Calculated properties

When a-Si0.8Ge0.2O2 on a GaN substrate is calculated with dielectric-dependent PBE0 (remark: a learned potential made the glass), the calculated insulator gap is 8.889 eV.